Calculated properties

1. Ge, Br at a substitutional site (Br_Ge), q = +1: DFT (PBEsol) (remark: rough, as its electronic state depends on the k-points; the host's gap nearly or wholly closes in this functional) spring constant along the Br–Ge axis for each of the 4 nearest Ge atoms 0.9 eV/Å²